Compound	Space group	System	Theory	Total germanium spin population [electrons]	Total silicon spin population [electrons]	Total vanadium spin population [electrons]
zinc-blende SiGe	F-43m	silicon-site vanadium, ordered alloy, -1 charge state, spin 1, nearly tetrahedral (Td) symmetry	PBEsol on HSE06 geometries	-0.03	0.02	2.02